With r2SCAN, we obtain for SrRhCuGe₂ [I4̄m2, tetragonal] a principal component of the electric field gradient at the copper site of 1.76 ×10²¹ V/m², a Cu-site field-gradient asymmetry parameter of 0.00, an unsigned quadrupole coupling constant (QCC) of Cu of 9.38 MHz, a position of the highest-frequency peak in the copper NQR spectrum of 4.69 MHz, a principal component of the electric field gradient at the germanium site of 8.13 ×10²¹ V/m² and a Ge-site field-gradient asymmetry parameter of 0.69.
Calculations on KEuVO₄ [Cmcm, orthorhombic] with r2SCAN yield a principal component of the electric field gradient at the potassium site of 2.08 ×10²¹ V/m², a K-site field-gradient asymmetry parameter of 0.89, an unsigned quadrupole coupling constant (QCC) of K of 3.03 MHz, a position of the highest-frequency peak in the potassium NQR spectrum of 1.71 MHz, a principal component of the electric field gradient at the europium site of 15.2 ×10²¹ V/m² and a Eu-site field-gradient asymmetry parameter of 0.18.
With r2SCAN+rVV10, we obtain for TiV₃Se₈ [R3̄m, rhombohedral] a principal component of the electric field gradient at the titanium site of -3.56 ×10²¹ V/m², a Ti-site field-gradient asymmetry parameter of 0.00, an unsigned quadrupole coupling constant (QCC) of Ti of 21.3 MHz, a position of the highest-frequency peak in the titanium NQR spectrum of 4.55 MHz, a principal component of the electric field gradient at the vanadium site of 3.83 ×10²¹ V/m² and a V-site field-gradient asymmetry parameter of 0.53.
Calculations on Sc₁₁Zn₄In₉ [Cmmm, orthorhombic] with r2SCAN yield a principal component of the electric field gradient at the zinc site of -0.93 ×10²¹ V/m², a Zn-site field-gradient asymmetry parameter of 0.70, an unsigned quadrupole coupling constant (QCC) of Zn of 2.76 MHz and a position of the highest-frequency peak in the zinc NQR spectrum of 0.766 MHz.
Calculations on MgNiSn [P4/nmm, tetragonal] with r2SCAN yield a principal component of the electric field gradient at the magnesium site of -0.32 ×10²¹ V/m², a Mg-site field-gradient asymmetry parameter of 0.00, an unsigned quadrupole coupling constant (QCC) of Mg of 1.56 MHz, a position of the highest-frequency peak in the magnesium NQR spectrum of 0.469 MHz, a principal component of the electric field gradient at the nickel site of 0.35 ×10²¹ V/m² and a Ni-site field-gradient asymmetry parameter of 0.00.
Calculations on Na₂Cu₅Si₄O₁₄ [P1̄, triclinic] with r2SCAN+U yield a principal component of the electric field gradient at the sodium site of 1.08 ×10²¹ V/m², a Na-site field-gradient asymmetry parameter of 0.88, an unsigned quadrupole coupling constant (QCC) of Na of 2.72 MHz and a position of the highest-frequency peak in the sodium NQR spectrum of 1.53 MHz.
Calculations on KGeI2Cl [P21/m] with r2SCAN+rVV10 yield a principal component of the electric field gradient at the potassium site of -0.60 ×10²¹ V/m², a K-site field-gradient asymmetry parameter of 0.19, an unsigned quadrupole coupling constant (QCC) of K of 0.882 MHz, a position of the highest-frequency peak in the potassium NQR spectrum of 0.444 MHz, a principal component of the electric field gradient at the germanium site of -7.18 ×10²¹ V/m² and a Ge-site field-gradient asymmetry parameter of 0.04.
Calculations on AgAlBr₃Cl [P1, triclinic] with r2SCAN+rVV10 yield a principal component of the electric field gradient at the chlorine site of 11.2 ×10²¹ V/m², a Cl-site field-gradient asymmetry parameter of 0.65, an unsigned quadrupole coupling constant (QCC) of Cl of 22.2 MHz and a position of the highest-frequency peak in the chlorine NQR spectrum of 11.8 MHz.
With r2SCAN, we obtain for BaPdIn₂Sn [I4mm, tetragonal] a principal component of the electric field gradient at the barium site of 6.02 ×10²¹ V/m², a Ba-site field-gradient asymmetry parameter of 0.00, an unsigned quadrupole coupling constant (QCC) of Ba of 34.3 MHz, a position of the highest-frequency peak in the barium NQR spectrum of 17.2 MHz, a principal component of the electric field gradient at the indium site of 10.7 ×10²¹ V/m² and an In-site field-gradient asymmetry parameter of 0.07.
With r2SCAN+U, we obtain for Li₃FeHP₂O₈ [P1̄, triclinic] a principal component of the electric field gradient at the iron site of 15.9 ×10²¹ V/m², a Fe-site field-gradient asymmetry parameter of 0.27, a principal component of the electric field gradient at the hydrogen site of 0.45 ×10²¹ V/m², a H-site field-gradient asymmetry parameter of 0.91, an unsigned quadrupole coupling constant (QCC) of H of 0.031 MHz and a position of the highest-frequency peak in the hydrogen NQR spectrum of 0.030 MHz.
Calculations on FeCoPd₂ [Cm, monoclinic] with r2SCAN yield a principal component of the electric field gradient at the iron site of 2.29 ×10²¹ V/m², a Fe-site field-gradient asymmetry parameter of 0.36, a principal component of the electric field gradient at the cobalt site of 2.58 ×10²¹ V/m², a Co-site field-gradient asymmetry parameter of 0.76, an unsigned quadrupole coupling constant (QCC) of Co of 26.2 MHz and a position of the highest-frequency peak in the cobalt NQR spectrum of 5.27 MHz.
With r2SCAN, we obtain for SrAgGa₂Al [I4̄m2, tetragonal] a principal component of the electric field gradient at the strontium site of 1.85 ×10²¹ V/m², a Sr-site field-gradient asymmetry parameter of 0.00, an unsigned quadrupole coupling constant (QCC) of Sr of 13.6 MHz, a position of the highest-frequency peak in the strontium NQR spectrum of 2.27 MHz, a principal component of the electric field gradient at the silver site of -1.88 ×10²¹ V/m² and an Ag-site field-gradient asymmetry parameter of 0.00.